First-principles data

r²SCAN gives Mg2BaSi2 (I4/mmm) a phonon cutoff energy of 45 meV.
PBEsol with spin–orbit coupling gives HfAu (P4/nmm) a phonon cutoff energy of 20 meV.
r²SCAN predicts that Hf2C (Fd-3m) has a phonon cutoff energy of 83 meV.
r²SCAN predicts that AlCuPt2 (P4/mmm) has a phonon cutoff energy of 42 meV.
r²SCAN predicts that RhV3 (Pm-3n) has a phonon cutoff energy of 42 meV.
PBEsol with spin–orbit coupling gives tetragonal tungsten monoboride a phonon cutoff energy of 86 meV.
r²SCAN predicts that Pt5Ca (P6/mmm) has a phonon cutoff energy of 31 meV.
r²SCAN gives Cu3Ni (Pm-3m) a phonon cutoff energy of 35 meV.
r²SCAN predicts that MnMo4Ta5 (P4/mmm) has a phonon cutoff energy of 35 meV.
PBEsol with spin–orbit coupling predicts that Bi3Ba (Pm-3m) has a phonon cutoff energy of 14 meV.
PBEsol with spin–orbit coupling predicts that Ta5As4 (I4/m) has a phonon cutoff energy of 32 meV.
r²SCAN predicts that ZnNi2La2 (Immm) has a phonon cutoff energy of 22 meV.
r²SCAN predicts that ZnRh (Pm-3m) has a phonon cutoff energy of 32 meV.
r²SCAN predicts that silver subfluoride (Ag2F) (P-3m1) has a phonon cutoff energy of 34 meV.
PBEsol with spin–orbit coupling predicts that AgPtMg2 (Fm-3m) has a phonon cutoff energy of 37 meV.
r²SCAN predicts that Pt3Pa (P63/mmc) has a phonon cutoff energy of 19 meV.
PBEsol with spin–orbit coupling gives SnZnSr (P63/mmc) a phonon cutoff energy of 24 meV.
r²SCAN gives Pt2PdSc (P4/mmm) a phonon cutoff energy of 31 meV.
r²SCAN predicts that Cu2PSe4 (I-42m) has a phonon cutoff energy of 50 meV.
PBEsol with spin–orbit coupling predicts that AlAuSr (P213) has a phonon cutoff energy of 40 meV.
r²SCAN predicts that Ni2ThB2C (I4/mmm) has a phonon cutoff energy of 150 meV.
r²SCAN predicts that LaAuIn (P-62m) has a phonon cutoff energy of 19 meV.
PBEsol on HSE06 bands with spin–orbit coupling predicts that hole carriers in Al4Sb3As (P-43m) has a phonon cutoff energy of 43 meV.
r²SCAN gives BaCaMg17 (R3m) a phonon cutoff energy of 39 meV.